Calculated properties

gas-phase insertion pathway from SiH₂Cl₂ + GeH₂ to GeH₂ClSiH₂Cl / transition-state theory with Eckart tunneling on ωB97M-V//ωB97X-D3(BJ) (remark: this method missed its lab check on rates; may be far slower at low pressure) / decadic logarithm of the fraction of reactive collisions in the infinite-pressure limit at 100 °C: -6.2 / decadic logarithm of the fraction of reactive collisions in the infinite-pressure limit at 200 °C: -5.8 / decadic logarithm of the fraction of reactive collisions in the infinite-pressure limit at 300 °C: -5.5 / decadic logarithm of the fraction of reactive collisions in the infinite-pressure limit at 400 °C: -5.3
gas-phase ligand exchange Ru(Me-amd)2(CO)2 + SiH(CH3)3 → RuH(Me-amd)(CO)2 + Si(CH3)3(N(C(CH3)(NCH3))(CH3)), Me-amd: N,N'-dimethylacetamidinate / transition-state theory with Eckart tunneling on ωB97M-V//ωB97X-D3(BJ) (remark: not checked against measurements; part of the path wasn't followed, so the barrier may be higher) / decadic logarithm of the fraction of reactive collisions in the infinite-pressure limit at 100 °C: -19.9 / decadic logarithm of the fraction of reactive collisions in the infinite-pressure limit at 200 °C: -17.3 / decadic logarithm of the fraction of reactive collisions in the infinite-pressure limit at 300 °C: -15.7 / decadic logarithm of the fraction of reactive collisions in the infinite-pressure limit at 400 °C: -14.4
gas-phase abstraction reaction between Sb(N(CH₃)₂)3 and hydrogen atoms producing Sb(CH₃NCH₂)(N(CH₃)₂)2 plus H₂ / transition-state theory with Eckart tunneling on ωB97M-V//ωB97X-D3(BJ) / decadic logarithm of the fraction of reactive collisions in the infinite-pressure limit at 100 °C: -3.4 / decadic logarithm of the fraction of reactive collisions in the infinite-pressure limit at 200 °C: -3.1 / decadic logarithm of the fraction of reactive collisions in the infinite-pressure limit at 300 °C: -2.9 / decadic logarithm of the fraction of reactive collisions in the infinite-pressure limit at 400 °C: -2.7
homogeneous gas-phase protolytic reaction between WF₃I₃ and HI producing WF₂I₄ and HF / transition-state theory with Eckart tunneling on ωB97M-V//ωB97X-D3(BJ) (remark: this method missed its lab check on rates) / decadic logarithm of the fraction of reactive collisions in the infinite-pressure limit at 100 °C: -16.1 / decadic logarithm of the fraction of reactive collisions in the infinite-pressure limit at 200 °C: -13.8 / decadic logarithm of the fraction of reactive collisions in the infinite-pressure limit at 300 °C: -12.2 / decadic logarithm of the fraction of reactive collisions in the infinite-pressure limit at 400 °C: -11.1
gas-phase oxidative addition MoHCp(CO)2 + H2O → MoH2Cp(OH)(CO)2 / transition-state theory with Eckart tunneling on ωB97M-V//ωB97X-D3(BJ) (remark: this method missed its lab check on rates; may be far slower at low pressure) / decadic logarithm of the fraction of reactive collisions in the infinite-pressure limit at 100 °C: -8.9 / decadic logarithm of the fraction of reactive collisions in the infinite-pressure limit at 200 °C: -8.0 / decadic logarithm of the fraction of reactive collisions in the infinite-pressure limit at 300 °C: -7.4 / decadic logarithm of the fraction of reactive collisions in the infinite-pressure limit at 400 °C: -6.9
gas-phase reaction Mo(N(CH3)2)4 + C6H5OH → Mo(OC6H5)(N(CH3)2)3 + HN(CH3)2, second reactant: a molecular model of a phenolic hydroxyl; surface modeled: an oxidised carbon mask, or a resist / transition-state theory with Eckart tunneling on ωB97M-V//ωB97X-D3(BJ) (remark: not checked against measurements; overstated, as the saddle lies below the reactants) / decadic logarithm of the fraction of reactive collisions in the infinite-pressure limit at 100 °C: -4.5 / decadic logarithm of the fraction of reactive collisions in the infinite-pressure limit at 200 °C: -4.9 / decadic logarithm of the fraction of reactive collisions in the infinite-pressure limit at 300 °C: -5.2 / decadic logarithm of the fraction of reactive collisions in the infinite-pressure limit at 400 °C: -5.3
homogeneous gas-phase protolytic reaction between RuCl₂(CO)₃ and HI producing RuClI(CO)₃ and HCl / transition-state theory with Eckart tunneling on ωB97M-V//ωB97X-D3(BJ) (remark: this method missed its lab check on rates; in ωB97M-V at 300 °C it's limited by collisions, so only an upper bound; overstated, as the saddle lies below the reactants) / decadic logarithm of the fraction of reactive collisions in the infinite-pressure limit at 100 °C: 0.0 / decadic logarithm of the fraction of reactive collisions in the infinite-pressure limit at 200 °C: 0.0 / decadic logarithm of the fraction of reactive collisions in the infinite-pressure limit at 300 °C: 0.0 / decadic logarithm of the fraction of reactive collisions in the infinite-pressure limit at 400 °C: 0.0
gas-phase reaction Mo(MeCp)(CO)(NO) + C6H5OH → MoH(OC6H5)(MeCp)(CO)(NO), second reactant: a molecular model of a phenolic hydroxyl; surface modeled: an oxidised carbon mask, or a resist / transition-state theory with Eckart tunneling on ωB97M-V//ωB97X-D3(BJ) (remark: not checked against measurements; overstated, as the saddle lies below the reactants) / decadic logarithm of the fraction of reactive collisions in the infinite-pressure limit at 100 °C: -5.3 / decadic logarithm of the fraction of reactive collisions in the infinite-pressure limit at 200 °C: -5.6 / decadic logarithm of the fraction of reactive collisions in the infinite-pressure limit at 300 °C: -5.8 / decadic logarithm of the fraction of reactive collisions in the infinite-pressure limit at 400 °C: -5.9
gas-phase abstraction reaction of Cl atoms with Ta(CH₃)₃Cl₂ to give Ta(CH₂)(CH₃)₂Cl₂ and HCl / transition-state theory with Eckart tunneling on ωB97M-V//ωB97X-D3(BJ) (remark: not checked against measurements; overstated, as the saddle lies below the reactants) / decadic logarithm of the fraction of reactive collisions in the infinite-pressure limit at 100 °C: -0.7 / decadic logarithm of the fraction of reactive collisions in the infinite-pressure limit at 200 °C: -1.0 / decadic logarithm of the fraction of reactive collisions in the infinite-pressure limit at 300 °C: -1.2 / decadic logarithm of the fraction of reactive collisions in the infinite-pressure limit at 400 °C: -1.3
the gas-phase protolysis RhF6 + H2O2 → Rh(OOH)F5 + HF / transition-state theory with Eckart tunneling on ωB97M-V//ωB97X-D3(BJ) (remark: this method missed its lab check on rates; in ωB97M-V at 300 °C it's limited by collisions, so only an upper bound; part of the path wasn't followed, so the barrier may be higher; needs a change of spin, so may be far slower; overstated, as the saddle lies below the reactants) / log10 P_rxn per collision at 100 °C, quartet path, k∞ limit: 0.0 / log10 P_rxn per collision at 200 °C, quartet path, k∞ limit: 0.0 / log10 P_rxn per collision at 300 °C, quartet path, k∞ limit: 0.0 / log10 P_rxn per collision at 400 °C, quartet path, k∞ limit: 0.0
homogeneous gas-phase protolytic reaction between SnCl₂ and CH₃SH producing Sn(CH₃S)Cl and HCl / transition-state theory with Eckart tunneling on ωB97M-V//ωB97X-D3(BJ) (remark: this method missed its lab check on rates) / decadic logarithm of the fraction of reactive collisions in the infinite-pressure limit at 100 °C: -7.6 / decadic logarithm of the fraction of reactive collisions in the infinite-pressure limit at 200 °C: -7.1 / decadic logarithm of the fraction of reactive collisions in the infinite-pressure limit at 300 °C: -6.7 / decadic logarithm of the fraction of reactive collisions in the infinite-pressure limit at 400 °C: -6.5
gas-phase oxidative addition Ru(tmm)(CO)2 + H2S → RuH(tmm)(SH)(CO)2, tmm: trimethylenemethane / transition-state theory with Eckart tunneling on ωB97M-V//ωB97X-D3(BJ) (remark: this method missed its lab check on rates; needs a change of spin, so may be far slower; may be far slower at low pressure; a path in another spin may be far faster) / decadic logarithm of the limiting high-pressure reaction probability per collision for the S = 1 pathway at 100 °C: -21.5 / decadic logarithm of the limiting high-pressure reaction probability per collision for the S = 1 pathway at 200 °C: -17.7 / decadic logarithm of the limiting high-pressure reaction probability per collision for the S = 1 pathway at 300 °C: -15.1 / decadic logarithm of the limiting high-pressure reaction probability per collision for the S = 1 pathway at 400 °C: -13.3
gas-phase ligand-exchange reaction Al(C₂H₅)₃ + SiCl(CH₃)₃ → Al(C₂H₅)₂Cl + Si(CH₂CH₃)(CH₃)₃ / transition-state theory with Eckart tunneling on ωB97M-V//ωB97X-D3(BJ) (remark: not checked against measurements) / decadic logarithm of the fraction of reactive collisions in the infinite-pressure limit at 100 °C: -18.3 / decadic logarithm of the fraction of reactive collisions in the infinite-pressure limit at 200 °C: -15.9 / decadic logarithm of the fraction of reactive collisions in the infinite-pressure limit at 300 °C: -14.3 / decadic logarithm of the fraction of reactive collisions in the infinite-pressure limit at 400 °C: -13.1
gas-phase ligand-exchange reaction SnH₂Cl₂ + BH₃ → SnH₃Cl + BH₂Cl / transition-state theory with Eckart tunneling on ωB97M-V//ωB97X-D3(BJ) (remark: not checked against measurements; overstated, as the saddle lies below the reactants) / decadic logarithm of the fraction of reactive collisions in the infinite-pressure limit at 100 °C: -4.9 / decadic logarithm of the fraction of reactive collisions in the infinite-pressure limit at 200 °C: -4.7 / decadic logarithm of the fraction of reactive collisions in the infinite-pressure limit at 300 °C: -4.6 / decadic logarithm of the fraction of reactive collisions in the infinite-pressure limit at 400 °C: -4.5
gas-phase silylation Sc(Me-amd)Cp2 + SiH4 → Sc(Me-amd)(SiH3)Cp + CpH, Me-amd: N,N'-dimethylacetamidinate / transition-state theory with Eckart tunneling on ωB97M-V//ωB97X-D3(BJ) (remark: not checked against measurements) / decadic logarithm of the fraction of reactive collisions in the infinite-pressure limit at 100 °C: -31.6 / decadic logarithm of the fraction of reactive collisions in the infinite-pressure limit at 200 °C: -25.9 / decadic logarithm of the fraction of reactive collisions in the infinite-pressure limit at 300 °C: -22.2 / decadic logarithm of the fraction of reactive collisions in the infinite-pressure limit at 400 °C: -19.5
the gas-phase ligand exchange Ir(Me-amd)(CO)2 + SiH2Cl2 → IrCl(CO)2 + SiH2ClN(C(CH3)(NCH3))(CH3), Me-amd: N,N'-dimethylacetamidinate / transition-state theory with Eckart tunneling on ωB97M-V//ωB97X-D3(BJ) (remark: not checked against measurements) / decadic logarithm of the fraction of reactive collisions in the infinite-pressure limit at 100 °C: -12.5 / decadic logarithm of the fraction of reactive collisions in the infinite-pressure limit at 200 °C: -11.4 / decadic logarithm of the fraction of reactive collisions in the infinite-pressure limit at 300 °C: -10.6 / decadic logarithm of the fraction of reactive collisions in the infinite-pressure limit at 400 °C: -10.0